Calculated properties

The recoil ejection of O from the surface of bare bixbyite Y2O3(111) (10.19 eV primary knock-on atom O in the topmost position, 3 O–Y bonds to the slab, directed along the normal toward vacuum, 1.94 nm² cell, 0 K, one simulation) was studied in r2SCAN molecular dynamics, where its normal component of the O kinetic energy after 4.94 fs equals 9.10 eV, its normal component of the O kinetic energy after 10.41 fs equals 6.68 eV, its normal component of the O kinetic energy after 15.8 fs equals 4.57 eV, its normal component of the O kinetic energy after 23.86 fs equals 2.83 eV, its normal component of the O kinetic energy after 33.86 fs equals 1.98 eV and its normal component of the O kinetic energy after 43.33 fs equals 1.64 eV.